First-principles data

Ge1 Mn2 S4 (Fd3̄m) | v2-sregTM | density of states within about 0.4 eV of the Fermi level: 0.349 states/eV per atom | spin polarisation near the Fermi level: 56.40 % | largest spin moment on one atom: 4.211 μB [experimental value: Ge1 Mn2 S4 (orthorhombic, Pnma): ordered moment 4.7 μB (for Mn, 4.2 K)]
Fe1 La1 Si2 (Cmcm), Ge substitutional on Si (Ge(Si)) (5-fold site), 1 in every 16 substituted | DFT (PBEsol) | density of states within about 0.4 eV of the Fermi level: 0.638 states/eV per atom
Ir1 O4 Ti1 (Pmn2₁), neutral antisite Ti on the Ir sublattice (Ti(Ir)), 48-atom simulation cell | EV93 | density of states within about 0.4 eV of the Fermi level: 0.280 states/eV per atom
Hf2 Si1 (I4/mcm) | SOGGA11 | density of states within about 0.4 eV of the Fermi level: 0.490 states/eV per atom